Simulation summary

[PET-MAD-S 1.6 (machine-learned potential)] La₆Ge₃I₅ in P-1, Cl_{I} (site 2 of 3), 1 of 10 replaced: substitution energy = -0.91 eV
[HSE06] BaZrAs₂O₈ in P-3, Sn_{As}, 1 of 6 replaced (remark: doubtful: it includes the strain energy of another functional's geometry): substitution energy = 2.35 eV